YMnCuP2 (space group I-4m2, no. 119) by SCAN+rVV10 (remark: not the ground state; doubtful: it relaxed to a cell whose proportions differ from the given one's by over 8%) → average DOS within approximately ±0.2 eV of the Fermi level 0.495 states/eV per atom, degree of spin polarisation around EF -24.19 %, largest local spin magnetic moment μ_spin 3.273 Bohr magnetons
Zr4PtCu (space group I422, no. 97) by PBEsol → average DOS within approximately ±0.2 eV of the Fermi level 1.067 states/eV per atom
Sc4PtAg3 (space group P4/mmm) by PBEsol → average DOS within approximately ±0.2 eV of the Fermi level 0.813 states/eV per atom, Voigt–Reuss–Hill shear modulus 34.40 GPa, polycrystalline Young's modulus (Hill) 92.90 GPa, elastic tensor component C11 133.8 GPa, elastic tensor component C12 91.87 GPa, elastic tensor component C13 88.75 GPa
Sc2PAs (space group R-3m) by PBEsol → average DOS within approximately ±0.2 eV of the Fermi level 0.143 states/eV per atom, Voigt–Reuss–Hill shear modulus 60.49 GPa, polycrystalline Young's modulus (Hill) 150.6 GPa, elastic tensor component C11 174.0 GPa, elastic tensor component C12 51.93 GPa, elastic tensor component C13 68.70 GPa
Mg3Pt2Ga4 (space group C2/m, no. 12) by PBEsol → average DOS within approximately ±0.2 eV of the Fermi level 0.273 states/eV per atom
MgAl2Ga (space group I-4m2, no. 119), at the lattice parameters of MgIn2Ga by PBEsol → average DOS within approximately ±0.2 eV of the Fermi level 0.432 states/eV per atom, average electron speed at the Fermi level 11.58 10⁵ m/s
Ru7Ir (space group P4/mmm) by HSE06 → average DOS within approximately ±0.2 eV of the Fermi level 0.701 states/eV per atom, degree of spin polarisation around EF -7.55 %, largest local spin magnetic moment μ_spin 1.078 Bohr magnetons
HfSnSe2Te2 (space group Cm, no. 8) by rVV10 → average DOS within approximately ±0.2 eV of the Fermi level 0.415 states/eV per atom, Voigt–Reuss–Hill shear modulus 11.10 GPa, polycrystalline Young's modulus (Hill) 29.62 GPa, Poisson's ratio (Voigt–Reuss–Hill average) 0.334
MoAu3Ni (space group C2/c, no. 15) by PBEsol → average DOS within approximately ±0.2 eV of the Fermi level 0.846 states/eV per atom
In3Sn5 (space group Pmmm, no. 47) by r2SCAN+rVV10 → average DOS within approximately ±0.2 eV of the Fermi level 0.458 states/eV per atom
RuO2 (space group C2/m), +1% biaxial strain in the (001) plane by WC → average DOS within approximately ±0.2 eV of the Fermi level 0.559 states/eV per atom
UIr2Ge2 (space group I4/mmm, no. 139), +3% (001) biaxial strain by HSE06 (remark: not the ground state) → average DOS within approximately ±0.2 eV of the Fermi level 0.378 states/eV per atom, degree of spin polarisation around EF 33.82 %, largest local spin magnetic moment μ_spin 2.592 Bohr magnetons, strain-induced change in total energy -10.94 meV per atom, average in-plane stress (tensile positive) 7.050 GPa
CaInSn (space group P6_3/mmc, no. 194), under 1 GPa by PBEsol+D3(BJ)+SOC → average DOS within approximately ±0.2 eV of the Fermi level 0.355 states/eV per atom
V4Mo3Ni (space group P4/mmm, no. 123) by TPSS → average DOS within approximately ±0.2 eV of the Fermi level 0.995 states/eV per atom, degree of spin polarisation around EF 13.05 %, largest local spin magnetic moment μ_spin 0.382 Bohr magnetons
MnPtCu2 (space group P4/mmm, no. 123), under 5 GPa by vdW-DF → average DOS within approximately ±0.2 eV of the Fermi level 0.341 states/eV per atom, average electron speed at the Fermi level 5.046 10⁵ m/s, degree of spin polarisation around EF -39.01 %, largest local spin magnetic moment μ_spin 3.931 Bohr magnetons
In7Te (space group Fm-3m), -0.75% uniaxial strain along [110] by HSE06 (remark: doubtful: the k-mesh, or the interpolation on it, may be too coarse) → average DOS within approximately ±0.2 eV of the Fermi level 0.395 states/eV per atom, strain-induced change in total energy -0.294 meV per atom, axial stress under uniaxial loading (tensile positive) 0.132 GPa